{"compound": "non-crystalline InGaZnO4 formed by cooling at 3 kelvin per picosecond", "system": "O vacancy (charge +1; the missing O was bonded to 1 In, 1 Ga and 1 Zn; nearest metals Ga at 1.9 Å, In at 2.1 Å, Zn at 2.2 Å, Ga at 3.6 Å and Ga at 3.7 Å)", "method": "LAK on r2SCAN geometries", "remark": "not checked against measurements; a learned potential made the glass; this form is never the stable one in HSE06", "In, Ga and H hyperfine-induced ESR width (SD of the full spectrum about its centre) [mT]": 103.9, "second-moment width √M_2 of the full In, Ga and H ESR hyperfine envelope omitting the nucleus with the largest share of M_2 [mT]": 23.5, "participation ratio P of the spin distribution (~170-atom cell, whole cell = 1)": 0.034}
{"compound": "amorphous Ga-Zn-O with Ga:Zn = 1:1", "system": "O vacancy holding one H (charge 0; with one electron trapped on metals)", "method": "LAK on r2SCAN geometries", "remark": "not checked against measurements; a learned potential made the glass; such forms are almost never the stable ones; some sites may ionize in a larger cell", "σ of the entire EPR pattern (In, Ga and H hfs), avg. of 19 sites [mT]": 74.3, "minimum standard deviation of the full EPR spectrum due to In, Ga and H hyperfine coupling among 19 sites [mT]": 2.5, "square root of the second central moment of the full In, Ga and H EPR hyperfine pattern, maximum over 19 sites [mT]": 153.8, "1σ spread among 19 sites in the standard deviation of the whole electron spin resonance pattern due to indium, gallium and hydrogen hyperfine splittings [mT]": 44.1}
{"compound": "amorphous phase of In-Ga-Zn-O with 1:3:2 cation stoichiometry", "system": "O vacancy (charge +1; the missing O was bonded to 2 Ga and 1 Zn; nearest metals Ga at 1.9 Å, Ga at 1.9 Å, Zn at 2.8 Å, Ga at 3.2 Å and Ga at 3.3 Å)", "method": "r2SCAN", "remark": "not checked against measurements; a learned potential made the glass; this form is never the stable one in HSE06", "In, Ga and H hyperfine-induced ESR width (SD of the full spectrum about its centre) [mT]": 47.4, "second-moment width √M_2 of the full In, Ga and H ESR hyperfine envelope omitting the nucleus with the largest share of M_2 [mT]": 24.1, "participation ratio P of the spin distribution (~170-atom cell, whole cell = 1)": 0.046}
{"compound": "amorphous-phase Ga2O3", "system": "O vacancy (charge +1; the missing O was bonded to 3 Ga; nearest metals Ga at 1.6 Å, Ga at 2.8 Å, Ga at 2.9 Å, Ga at 3.2 Å and Ga at 3.3 Å)", "method": "HSE06 on r2SCAN geometries", "remark": "not checked against measurements; a learned potential made the glass; this form is never the stable one in HSE06", "In, Ga and H hyperfine-induced ESR width (SD of the full spectrum about its centre) [mT]": 216.7, "second-moment width √M_2 of the full In, Ga and H ESR hyperfine envelope omitting the nucleus with the largest share of M_2 [mT]": 5.9, "participation ratio P of the spin distribution (~180-atom cell, whole cell = 1)": 0.016}